| Formula | Space group | System | Theory | Remark | Result |
|---|---|---|---|---|---|
| Fe<sub>2</sub>BiTiO<sub>6</sub> | R3, no. 146 | biaxial ε<sub>∥</sub> = +3%, (0001) plane | PBEsol | - | electronic density of states near the Fermi level (within about 0.2 eV) 0.745 states/eV per atom; max. atomic spin moment m<sub>s</sub> 3.562 μ_B; average in-plane normal stress (+ tensile, − compressive) 7.301 GPa |
| ordered Sn<sub>0.5</sub>Ge<sub>0.25</sub>Si<sub>0.25</sub> | Pmm2, no. 25 | ε_[001] = -1%, uniaxial | PBE | doubtful | electronic density of states near the Fermi level (within about 0.2 eV) 0.075 states/eV per atom |
| ZnSnSe<sub>2</sub> | P4mm, no. 99 | keeping the SnZnS<sub>2</sub> lattice | LDA | - | electronic density of states near the Fermi level (within about 0.2 eV) 0.278 states/eV per atom; ⟨v<sub>F</sub>⟩ 5.049 10⁵ m/s |
| W<sub>2</sub>MoN<sub>3</sub> | I4/mmm, no. 139 | - | LDA | - | electronic density of states near the Fermi level (within about 0.2 eV) 0.306 states/eV per atom |
| Ta<sub>2</sub>TiC<sub>3</sub> | P-3m1, no. 164 | - | PBE | - | electronic density of states near the Fermi level (within about 0.2 eV) 0.312 states/eV per atom |
| InMg<sub>5</sub> | P-62m, no. 189 | biaxial ε<sub>∥</sub> = +2.4%, (0001) plane | PBEsol | doubtful | electronic density of states near the Fermi level (within about 0.2 eV) 0.423 states/eV per atom |
| ordered Hf<sub>0.5</sub>Ti<sub>0.5</sub>Si | Cmmm, no. 65 | - | RPBE | doubtful | electronic density of states near the Fermi level (within about 0.2 eV) 0.464 states/eV per atom |
| Fe4CoPtNi2 | P4/mmm | - | PW91 | - | electronic density of states near the Fermi level (within about 0.2 eV) 1.089 states/eV per atom; spin polarization around the Fermi energy -74.52 %; max. atomic spin moment m<sub>s</sub> 2.805 μ_B |